compound  symmetry  functional  maximum polar LO phonon wavenumber [cm⁻¹]
LaOSe  Cmce, no. 64  r²SCAN  487
CuMg2O6Te  P1, no. 1  r2SCAN and HSE06  775
Ba2GeAs2  P21/c  r2SCAN and r2SCAN+rVV10  284
GeO6SnTi  P-31c, no. 163  r²SCAN  767
IORb3  P63/mmc, no. 194  r2SCAN and r2SCAN+rVV10  305
AgAlO2  Pna21, no. 33  r²SCAN  911
Ba2CeO6Pt  Fm-3m, no. 225  r²SCAN  683
Ba3STe2  Immm, no. 71  r2SCAN and r2SCAN+rVV10  209
P2SiSr  I-42d, no. 122  r²SCAN  525
Mg2O8Ta2V  C2/c, no. 15  r2SCAN+U and HSE06  859
EuH2  Pnma, no. 62  r2SCAN and HSE06  1129
La3O8PbV  Cmcm, no. 63  r²SCAN  874